formula & system & functional & remark & mean energy of the Hf d level in the conduction band (above the valence band edge) [eV] & bottom of the Hf d level in the conduction band (above the valence band edge) [eV] & top of the Hf d level in the conduction band (above the valence band edge) [eV] & filling of the Hf d level in the conduction band [%] & share on Hf of the Hf d level in the conduction band [%] \\
\hline
α-Ga2O3 (R-3c) containing 2.6×10²¹ cm⁻³ substitutional Hf on Ga sites (6.25% site fraction) & non-SOC calculation, ordered array of neutral impurities, host at its undoped r2SCAN lattice constants & r2SCAN meta-GGA & not checked against measurements & 6.31 & 6.03 & 6.70 & 0.0 & 62 \\